the short-circuited TiN(111)/wz-Al<sub>0.67</sub>Sc<sub>0.33</sub>N(0001)/TiN(111) heterostructure with each electrode terminated by its Ti plane (8 cation planes thick, ordered alloy with zigzag chains of the rarer cation, rock-salt TiN strained to fit the film, abrupt single-domain model, polarized from bottom to top, with one N vacancy in the layer of cation plane 4 from the bottom, one per 55 Å², neutral cell, planes counted from the interface that the polarization points away from) was studied in r2SCAN+rVV10 (remark: not checked against measurements; the electrode is strained by up to 5.6%), where its shift of the local bands in cation layer 7 caused by the defect, measured from the Fermi energy equals -0.25 eV and its shift of the local bands in cation layer 8 caused by the defect, measured from the Fermi energy equals -0.12 eV.